DFT results

[binary-encounter-Bethe (BEB) theory on Hartree-Fock orbitals with an ωB97M-V threshold] gaseous PF2Br, name: bromodifluorophosphine (remark: not checked against measurements): electron-impact ionization rate coefficient (Maxwellian electrons, kT = 2 eV) = 1.4e-16 m³/s, electron-impact ionization rate coefficient (Maxwellian electrons, kT = 3 eV) = 1.3e-15 m³/s, electron-impact ionization rate coefficient (Maxwellian electrons, kT = 5 eV) = 9.2e-15 m³/s, electron-impact ionization rate coefficient (Maxwellian electrons, kT = 10 eV) = 5.1e-14 m³/s
[binary-encounter-Bethe (BEB) theory on Hartree-Fock orbitals with an ωB97M-V threshold] gaseous IrCl, name: iridium monochloride (remark: not checked against measurements; its ionization threshold is unsure; Hartree-Fock's electronic state may differ from DFT's): electron-impact ionization rate coefficient (Maxwellian electrons, kT = 2 eV) = 3.3e-16 m³/s, electron-impact ionization rate coefficient (Maxwellian electrons, kT = 3 eV) = 2.6e-15 m³/s, electron-impact ionization rate coefficient (Maxwellian electrons, kT = 5 eV) = 1.6e-14 m³/s, electron-impact ionization rate coefficient (Maxwellian electrons, kT = 10 eV) = 7.3e-14 m³/s
[binary-encounter-Bethe (BEB) theory on Hartree-Fock orbitals with an ωB97M-V threshold] gaseous FeCl2(CO)3, name: tricarbonyldichloroiron (remark: not checked against measurements; Hartree-Fock's electronic state may differ from DFT's; a ground state's spin is unsure): electron-impact ionization rate coefficient (Maxwellian electrons, kT = 2 eV) = 3.1e-16 m³/s, electron-impact ionization rate coefficient (Maxwellian electrons, kT = 3 eV) = 2.7e-15 m³/s, electron-impact ionization rate coefficient (Maxwellian electrons, kT = 5 eV) = 1.8e-14 m³/s, electron-impact ionization rate coefficient (Maxwellian electrons, kT = 10 eV) = 1e-13 m³/s
[binary-encounter-Bethe (BEB) theory on Hartree-Fock orbitals with an ωB97M-V threshold] gaseous CuCl(NH3), name: amminechlorocopper (remark: not checked against measurements; its ionization threshold is unsure; Hartree-Fock's electronic state may differ from DFT's): electron-impact ionization rate coefficient (Maxwellian electrons, kT = 2 eV) = 4.7e-16 m³/s, electron-impact ionization rate coefficient (Maxwellian electrons, kT = 3 eV) = 3e-15 m³/s, electron-impact ionization rate coefficient (Maxwellian electrons, kT = 5 eV) = 1.6e-14 m³/s, electron-impact ionization rate coefficient (Maxwellian electrons, kT = 10 eV) = 7e-14 m³/s
[binary-encounter-Bethe (BEB) theory on Hartree-Fock orbitals with an ωB97M-V threshold] gaseous Mo(iPrCp)2H, name: hydridobis(isopropylcyclopentadienyl)molybdenum (remark: not checked against measurements; Hartree-Fock's electronic state may differ from DFT's): electron-impact ionization rate coefficient (Maxwellian electrons, kT = 2 eV) = 2.2e-15 m³/s, electron-impact ionization rate coefficient (Maxwellian electrons, kT = 3 eV) = 1.2e-14 m³/s, electron-impact ionization rate coefficient (Maxwellian electrons, kT = 5 eV) = 6.6e-14 m³/s, electron-impact ionization rate coefficient (Maxwellian electrons, kT = 10 eV) = 3.1e-13 m³/s
[binary-encounter-Bethe (BEB) theory on Hartree-Fock orbitals with an ωB97M-V threshold] gaseous SbHMe2, name: hydridodimethylantimony (remark: not checked against measurements): electron-impact ionization rate coefficient (Maxwellian electrons, kT = 2 eV) = 5.2e-16 m³/s, electron-impact ionization rate coefficient (Maxwellian electrons, kT = 3 eV) = 3.5e-15 m³/s, electron-impact ionization rate coefficient (Maxwellian electrons, kT = 5 eV) = 1.9e-14 m³/s, electron-impact ionization rate coefficient (Maxwellian electrons, kT = 10 eV) = 8.9e-14 m³/s
[binary-encounter-Bethe (BEB) theory on Hartree-Fock orbitals with an ωB97M-V threshold] gaseous TeH(vinyl), name: hydrido(vinyl)tellurium (remark: not checked against measurements): electron-impact ionization rate coefficient (Maxwellian electrons, kT = 2 eV) = 7e-16 m³/s, electron-impact ionization rate coefficient (Maxwellian electrons, kT = 3 eV) = 4.2e-15 m³/s, electron-impact ionization rate coefficient (Maxwellian electrons, kT = 5 eV) = 2.1e-14 m³/s, electron-impact ionization rate coefficient (Maxwellian electrons, kT = 10 eV) = 9e-14 m³/s
[binary-encounter-Bethe (BEB) theory on Hartree-Fock orbitals with an ωB97M-V threshold] gaseous HfCl2(OMe)2, name: dichlorodimethoxohafnium (remark: not checked against measurements; Hartree-Fock's electronic state may differ from DFT's): electron-impact ionization rate coefficient (Maxwellian electrons, kT = 2 eV) = 2.8e-16 m³/s, electron-impact ionization rate coefficient (Maxwellian electrons, kT = 3 eV) = 2.7e-15 m³/s, electron-impact ionization rate coefficient (Maxwellian electrons, kT = 5 eV) = 2e-14 m³/s, electron-impact ionization rate coefficient (Maxwellian electrons, kT = 10 eV) = 1.2e-13 m³/s
[binary-encounter-Bethe (BEB) theory on Hartree-Fock orbitals with an ωB97M-V threshold] gaseous CrMe, name: methylchromium (remark: not checked against measurements; Hartree-Fock's electronic state may differ from DFT's): electron-impact ionization rate coefficient (Maxwellian electrons, kT = 2 eV) = 6.4e-16 m³/s, electron-impact ionization rate coefficient (Maxwellian electrons, kT = 3 eV) = 3.3e-15 m³/s, electron-impact ionization rate coefficient (Maxwellian electrons, kT = 5 eV) = 1.5e-14 m³/s, electron-impact ionization rate coefficient (Maxwellian electrons, kT = 10 eV) = 6.1e-14 m³/s
[binary-encounter-Bethe (BEB) theory on Hartree-Fock orbitals with an ωB97M-V threshold] gaseous GaBr3(CO), name: tribromo(carbonyl)gallium (remark: not checked against measurements): electron-impact ionization rate coefficient (Maxwellian electrons, kT = 2 eV) = 3.7e-16 m³/s, electron-impact ionization rate coefficient (Maxwellian electrons, kT = 3 eV) = 3.4e-15 m³/s, electron-impact ionization rate coefficient (Maxwellian electrons, kT = 5 eV) = 2.3e-14 m³/s, electron-impact ionization rate coefficient (Maxwellian electrons, kT = 10 eV) = 1.2e-13 m³/s
[binary-encounter-Bethe (BEB) theory on Hartree-Fock orbitals with an ωB97M-V threshold] gaseous ZrCl4(CO), name: carbonyltetrachlorozirconium (remark: not checked against measurements; Hartree-Fock's electronic state may differ from DFT's): electron-impact ionization rate coefficient (Maxwellian electrons, kT = 2 eV) = 2.1e-16 m³/s, electron-impact ionization rate coefficient (Maxwellian electrons, kT = 3 eV) = 2.4e-15 m³/s, electron-impact ionization rate coefficient (Maxwellian electrons, kT = 5 eV) = 1.9e-14 m³/s, electron-impact ionization rate coefficient (Maxwellian electrons, kT = 10 eV) = 1.1e-13 m³/s
[binary-encounter-Bethe (BEB) theory on Hartree-Fock orbitals with an ωB97M-V threshold] gaseous Ni(N2), name: (dinitrogen)nickel (remark: not checked against measurements; its ionization threshold is unsure; Hartree-Fock's electronic state may differ from DFT's): electron-impact ionization rate coefficient (Maxwellian electrons, kT = 2 eV) = 6e-16 m³/s, electron-impact ionization rate coefficient (Maxwellian electrons, kT = 3 eV) = 2.7e-15 m³/s, electron-impact ionization rate coefficient (Maxwellian electrons, kT = 5 eV) = 1.1e-14 m³/s, electron-impact ionization rate coefficient (Maxwellian electrons, kT = 10 eV) = 4.2e-14 m³/s